Calculated properties

Task: estimate the r²SCAN+rVV10 result for a (111) rs-MgO/rs-CaO SL ((m, n) = (3, 1) cation layers, stress σ = 0, space group R-3m) (remark: not checked against measurements).
Answer: mean bond length of Mg 2.133 Å, shortest bond of Mg 2.128 Å, effective coordination number of Mg 6, largest displacement of Mg from its ideal site 0.13 Å, mean bond length of Ca 2.295 Å and shortest bond of Ca 2.295 Å

Task: estimate the r²SCAN+rVV10 result for wurtzite-structure GaN containing 8.33 at.% magnesium and 8.33 at.% germanium relative to total cations (zero stress, one Ga40Mg4Ge4N48 special quasirandom structure (SQS)).
Answer: mean bond length of Mg 2.035 Å